Q: What does r2SCAN give for a dilute Si solute in SrCuSn2 (Cmcm) (remark: it replaces Sn; with a chemical potential of -0.27 eV for the replaced atom)?
A: The heat of solution with respect to the pure elemental solute is 0.10 eV.

Task: estimate the r2SCAN result for the (001) face of Ta-Nb-Ru compound TaNb3Ru4 (P4/mmm) (outermost layer Ru, subsurface Nb).
Answer: E_vac − EF 4.20 eV

Q: What does r2SCAN give for the (As_Si + O_i) complex in silicon?
A: The binding energy Eb for (As_Si–O_i)^• from As_Si^• + O_i^× (> 0 is attractive) is 0.16 eV.

Task: estimate the r2SCAN result for the (001) face of barium tin oxide (BaSnO2) (P21/c) (outermost layer O, subsurface Ba2Sn2O2).
Answer: surface LUMO depth below the bulk conduction band minimum 0.44 eV and average surface stress (fxx + fyy)/2 (positive in tension) 0.8 N/m

Q: What does r2SCAN give for nickel platinum iridium oxide (NiPtIrO6) (P-31c)?
A: The volume is 10.6 Å³ per atom.

Q: What does r2SCAN give for the dilute limit of Cu doping in β-nickel monoaluminide (remark: it replaces Ni; with a chemical potential of -0.83 eV for the replaced atom)?
A: The heat of solution with respect to the pure elemental solute is -0.07 eV.

Task: estimate the r2SCAN+rVV10 result for a PbCl2-type barium bromide chloride(101) slab (Pnma) (outermost layer Br, subsurface Ba).
Answer: Br surface-atom displacement along the outward normal, referenced to the slab center -0.01 angstrom

Q: What does r2SCAN give for the (10-11) surface of Y2Co7 (R-3m) (ending in Y over Co)?
A: The E_vac − EF is 2.79 eV.

Q: What does r2SCAN+rVV10 with HSE06 band edges give for H_i in magnesium zinc selenide (MgZnSe2) (P-4m2)?
A: The E(-/+) - E_VBM is 1.75 eV and the E_CBM - E(-/+) is 1.19 eV.

Task: estimate the r2SCAN with HSE06 band edges result for Al_Zn in zinc vanadium oxide (Zn4V2O9) (P21) (site 2a at 0.28 0.7 0.39) (remark: further charges may be stable).
Answer: zero-phonon line (ZPL) for hole capture at q = 0 2.96 eV, Franck–Condon shift for hole capture at charge 0 0.80 eV, avg. phonon energy (h⁺ capture at q = 0) 76 meV, lower bound on the Huang–Rhys factor S for hole capture in charge state 0 10.6, classical barrier for nonradiative hole capture in charge state 0 1.45 eV and emission peak energy for radiative hole capture in charge state 0 2.16 eV

Q: What does r2SCAN+rVV10 give for an α-uranyl hydroxide(010) slab (outermost layer OH, subsurface O, from the bulk band edges)?
A: The CBM depth below vacuum is 4.77 eV.

Task: estimate the r2SCAN+U result for a BaMo2O2(P2O7)2(001) slab (P21/c) (outermost layer O (out of MoO2), subsurface a half layer of O, a half layer of O2P2, a half layer of O, MoO (out of MoO2) and OP, from the bulk band edges).
Answer: IP 7.92 eV

Q: What does r2SCAN with HSE06 band edges give for Al_Zn in Zn2GaPN4 (I-4) (site 2a at 0 0 0)?
A: The E(0/+) - E_VBM is 3.84 eV and the E_CBM - E(0/+) is 0.04 eV.

Task: estimate the r2SCAN result for the (Cl_Se + P_Se) complex in 2H-tungsten diselenide (P63/mmc).
Answer: binding energy Eb for (Cl_Se–P_Se)^× from Cl_Se^• + P_Se′ (> 0 is attractive) 0.49 eV

Q: What does r2SCAN give for the (001) face of calcium copper fluoride (CaCuF4) (I4/mcm) (outermost layer a half layer of Cu, subsurface 2 F)?
A: The μ_loc (topmost Cu atoms) is 0.73 μ_B.

Task: estimate the r2SCAN+U result for the (001) face of scandium vanadium oxide (ScVO3) (Pnma) (outermost layer O, subsurface 2 O and Sc).
Answer: O surface-atom displacement along the outward normal, referenced to the slab center -0.98 angstrom